Computed values

## rutile SnO2, In substituting for Sn, charge 0, spin 1/2, about Cs symmetry, nucleus: Sn with 6 O at 2.06 to 2.08 Å, 3.69 Å from the atom with the most spin
hybrid DFT (HSE06) results
remark: the isotropic part lacks core polarization
isotropic ¹¹⁹Sn hyperfine coupling a: 11.7 MHz
axial ¹¹⁹Sn hyperfine coupling b (A∥ = a + 2b): -0.46 MHz